## a-SiO2/largely crystalline HfO2 with a layer of (Ba,Sc)O_x, Ba:Sc = 50:50
r²SCAN with HSE06's opening results
remark: a learned potential made the glass
calculated slab gap: 4.823 eV

## amorphous SiO2/largely crystalline HfO2 with an oxide layer of 75% Pa and 25% In
r²SCAN with HSE06's opening results
remark: a learned potential made the glass
calculated slab gap: 4.053 eV

## a-SiO2/largely crystalline HfO2 stack with a dipole layer of AcO_x, 3.6×10¹⁴ cations cm⁻²
r²SCAN with HSE06's opening results
remark: a learned potential made the glass; this method failed its lab check
calculated slab gap: 4.969 eV

## a-SiO2/largely crystalline HfO2 with a layer of (Ga,Y)O_x, Ga:Y = 50:50
r²SCAN with HSE06's opening results
remark: a learned potential made the glass
calculated slab gap: 5.002 eV

## amorphous SiO2/largely crystalline HfO2 with an oxide layer of 75% Pm and 25% Ce
r²SCAN with HSE06's opening results
remark: a learned potential made the glass; 4f levels left out
calculated slab gap: 3.005 eV

## a-SiO2/largely crystalline HfO2 with a layer of (Gd,In)O_x, Gd:In = 75:25
r²SCAN with HSE06's opening results
remark: a learned potential made the glass; 4f levels left out
calculated slab gap: 4.587 eV

## a-SiO2/largely crystalline HfO2 with a layer of (Ac,Zr)O_x, Ac:Zr = 50:50
r²SCAN with HSE06's opening results
remark: a learned potential made the glass
calculated slab gap: 4.948 eV

## a-SiO2/largely crystalline HfO2 with a layer of (Ga,La)O_x, Ga:La = 75:25
r²SCAN with HSE06's opening results
remark: a learned potential made the glass
calculated slab gap: 4.977 eV